Calculated properties

PET-OMat-S (machine-learned potential) predicts that GaBP2 [P3m1] (-1.6% biaxial strain in the (0001) plane) has a wavenumber of the lowest-lying optical phonon at the Brillouin zone centre (negative if imaginary) of 103.0 cm⁻¹. DFT-PBE gives LiScS2 [R-3m] (-3% biaxial strain in the (0001) plane) a wavenumber of the lowest-lying optical phonon at the Brillouin zone centre (negative if imaginary) of 194.8 cm⁻¹. DFT-PBEsol gives AlScN2 [C2/m, monoclinic] (uniaxial strain ∥ [001]: -2%) a wavenumber of the lowest-lying optical phonon at the Brillouin zone centre (negative if imaginary) of 226.2 cm⁻¹ and an average ε_∞ of 8.088. Stillinger-Weber (force field) gives a 2D sheet of WSSe (ε_biax = -1% in plane) a wavenumber of the lowest-lying optical phonon at the Brillouin zone centre (negative if imaginary) of 201.7 cm⁻¹. DFT-PBEsol gives w-BN [P63mc, hexagonal] (+3% [11-20] uniaxial strain, lateral dimensions fixed) a wavenumber of the lowest-lying optical phonon at the Brillouin zone centre (negative if imaginary) of 464.0 cm⁻¹ and an average ε_∞ of 4.672. Experiment gives unstrained BN (zincblende, F-43m) an electronic permittivity of 4.5. DFT-PBEsol gives ZrHfO4 [P-4m2, tetragonal] a wavenumber of the lowest-lying optical phonon at the Brillouin zone centre (negative if imaginary) of 98.25 cm⁻¹, an average ε_∞ of 5.365, an isotropically averaged refractive index n(λ → ∞) of 2.316 and an optical anisotropy Δn (n_e − n_o) of -0.115. DFT-PBE gives Ag4SSe [Amm2] a wavenumber of the lowest-lying optical phonon at the Brillouin zone centre (negative if imaginary) of 31.20 cm⁻¹. DFT (LDA) gives stishovite (SiO2) a wavenumber of the lowest-lying optical phonon at the Brillouin zone centre (negative if imaginary) of 216.4 cm⁻¹, an average ε_∞ of 3.421, an isotropically averaged refractive index n(λ → ∞) of 1.850 and an optical anisotropy Δn (n_e − n_o) of 0.049. As measured, it has a refractive index of 1.799 (stishovite, at 589 nm, single value) and a size of the birefringence of 0.027 (stishovite, at 589 nm). As measured, SiO2 (amorphous) has an electronic permittivity of 2.098 (extrapolated from visible refractive index, refractive index dispersion). MACE-MPA-0 (machine-learned potential) gives KNaO [F-43m] a wavenumber of the lowest-lying optical phonon at the Brillouin zone centre (negative if imaginary) of 160.4 cm⁻¹. MACE-MPA-0 (machine-learned potential) predicts that Si3Sn [P-4m2] has a wavenumber of the lowest-lying optical phonon at the Brillouin zone centre (negative if imaginary) of 109.8 cm⁻¹. DFT (LDA) gives a 2D sheet of TlBr (ε_biax = +0.8% in plane) a wavenumber of the lowest-lying optical phonon at the Brillouin zone centre (negative if imaginary) of 22.68 cm⁻¹. DFT-PBE gives GaInNAs [Pmm2, orthorhombic] a wavenumber of the lowest-lying optical phonon at the Brillouin zone centre (negative if imaginary) of 78.76 cm⁻¹.